{"formula": "Ba2Pd3AgSb4", "sg": "P-4m2, No. 115", "xc": "optB88-vdW", "N(E) within ~0.4 eV of EF [states/eV per atom]": 0.455}
{"formula": "SrMgHfPt2", "sg": "I-4m2, No. 119", "case": "(100) face, 6.5 Å slab", "xc": "DFT-LDA", "E_vac − EF [eV]": 3.1}
{"formula": "HfNb2WC4", "sg": "Cm", "xc": "GGA-PBEsol", "cell volume per atom [Å3/atom]": 11}
{"formula": "AlIn3Ga4P6Sb2", "sg": "Pm, No. 6", "xc": "r²SCAN-L", "remark": "doubtful: it includes the strain energy of another functional's geometry", "enthalpy of mixing ΔH_mix from the R3m end members In2Ga2P3Sb and Al2Ga2P3Sb [meV atom⁻¹]": 1.945}
{"formula": "Ti2W2Ru6CoNi5", "sg": "I-42m, No. 121", "xc": "GGA-PBEsol", "cell volume per atom [Å3/atom]": 13}
{"formula": "ZrWMoN2", "sg": "Cc, No. 9", "xc": "GGA-PBEsol", "formation energy from the elements [eV atom⁻¹]": -0.8}
{"formula": "Zr2Fe3Si", "sg": "P63/mmc, No. 194", "case": "(10-10) face, 12.8 Å slab", "xc": "r2SCAN meta-GGA", "avg. NN distance rNN [Å]": 2.595, "separation of the film's two opposite outermost atomic planes [Å]": 11.56, "smallest interatomic separation [Å]": 2.345}
{"formula": "ScCu2Si", "sg": "Cmcm, No. 63", "case": "neutral Si-site vacancy, 32-atom cell, chemical potentials of the pure elements", "xc": "GGA-PBEsol", "E_form [eV]": 2.3}
{"formula": "MgCN2", "sg": "R-3m, No. 166", "case": "(10-10) face, 4.7 Å slab", "xc": "DFT-LDA", "ionization potential [eV]": 4.1}
{"formula": "TiMo4S8Se2", "sg": "Cm, No. 8", "xc": "HSE03", "theoretical band gap [eV]": 0.0}
{"formula": "Li5ZnCu", "sg": "C2, No. 5", "xc": "r2SCAN meta-GGA", "cell volume per atom [Å3/atom]": 15}
{"formula": "Mg2Cd2S3Te", "sg": "R3m", "case": "(11-20) surface, 10.5 Å film", "xc": "GGA-PBEsol", "ionization potential [eV]": 5.6}
{"formula": "CaAu2In2", "sg": "I4/mmm, No. 139", "xc": "r2SCAN meta-GGA", "N(E) within ~0.2 eV of EF [states/eV per atom]": 0.457}
{"formula": "Nb6MoSn", "sg": "Pm-3", "case": "neutral Nb-on-Mo antisite, 32-atom cell, from the pure elements", "xc": "BEEF-vdW", "remark": "doubtful: it includes the strain energy of another functional's geometry", "E_form [eV]": 0.1}
{"formula": "Rb3KCu2P2", "sg": "Pm", "case": "Sr substituting for K, 1 in 6", "xc": "r2SCAN meta-GGA", "lattice parameter a [Å]": 6.068, "unit cell dimension b [Å]": 5.851, "c lattice constant [Å]": 6.675, "average distance from the dopant site to its 15 nearest neighbors [Å]": 3.685, "relative change in volume per atom [%]": -0.926}
{"formula": "In6GaAlN8", "sg": "P3m1, No. 156", "case": "neutral He interstitial, 32-atom supercell", "xc": "HSE06@PBE", "theoretical max. energy gap near EF [eV]": 1.438, "theoretical highest occupied to lowest unoccupied eigenvalue gap [eV]": 1.438}